Computed values

At the PET-MAD-S 1.6 (machine-learned potential) level, BrNNi2 in No. 115 (remark: doubtful: it relaxed to a cell whose proportions differ from the given one's by over 8%) shows a compression modulus of 89 GPa.